DFT results

Q: What does DFT-HSE06 give for the (112̄0) surface of Ti₄C₂PSe in P6̄m2, hexagonal (6.4-Å-thick slab)?
A: The calculated band gap is 0.00 eV.

Task: estimate the DFT-HSE06 result for caesium hexafluorobromate in R3̄m, rhombohedral.
Answer: calculated band gap 5.42 eV

Task: estimate the vdW-DF-C09 result for the Nb-Mo-Ni compound Nb₂MoNi in P4/mmm, tetragonal.
Answer: calculated band gap 0.00 eV

Task: estimate the DFT (LDA) result for the (001) surface of zirconium nickel phosphide ZrNi₄P₂ in P4₂/mnm, tetragonal (3.5-Å-thick slab).
Answer: calculated band gap 0.00 eV

Q: What does DFT-PBEsol give for the iron palladium antimonide FePdSb₄ in P2₁/c, monoclinic?
A: The calculated band gap is 0.00 eV.

Q: What does DFT-HSE06 give for the (010) surface of Sc-Ni-Ga compound Sc₆NiGa₅ in Cmmm, orthorhombic (13.9-Å-thick slab)?
A: The calculated band gap is 0.00 eV.

Q: What does DFT-r2SCAN give for the Sc-Mn-Ni compound Sc₃MnNi₂ in P4/mmm, tetragonal?
A: The calculated band gap is 0.00 eV.

Q: What does BEEF-vdW give for the zirconium rhenium sulfide ZrReS₄ in C2/m, monoclinic (remark: doubtful: the cells may differ in a second way, such as a distortion that only some of them made, so their differences needn't come from the stated change)?
A: The calculated band gap is 0.00 eV.